Ce-doped ZrO2 in the polar Pca2₁ phase, 12.5% of cation sites, with the dopants aggregated on neighbouring sites (mechanically free, Zr28Ce4O64 cell, monodomain, long axis as 1, polarization as 3, sign of P taken from the fluorite reference) was studied in r2SCAN+rVV10, where its frozen-ion piezoelectric stress coefficient e33 equals 0.65 C m⁻², its internal-strain part of the piezoelectric stress constant e33 equals -2.48 C m⁻² and its frozen-ion elastic constant C33 equals 414 GPa. the helium–niobium neutral-atom pair in isolation (lowest state found, impact parameter b = 0, vs. Ecm) was studied in scalar-relativistic CCSD(T) (remark: not checked against measurements), where its distance of closest approach r0 at E = 1 eV equals 1.608 Å, its distance of closest approach r0 at E = 3 eV equals 1.403 Å, its distance of closest approach r0 at E = 10 eV equals 1.155 Å, its distance of closest approach r0 at E = 30 eV equals 0.903 Å, its distance of closest approach r0 at E = 100 eV equals 0.639 Å and its distance of closest approach r0 at E = 300 eV equals 0.4423 Å. Within RPBE//rev-vdW-DF2, the reaction W(CH3)3(CH)* → W(CH3)2(CH)* + CH3* on W(110) is found to have a reaction barrier measured from the adsorbed reactant of 0.23 eV. the gas-phase dissociation Mo(NtBu)(OH)2⁻ → Mo(OH)2 + NtBu⁻ was studied in ωB97M-V//ωB97X-D3(BJ) (remark: not checked against measurements), where its ΔE of dissociation at 0 K equals 5.39 eV.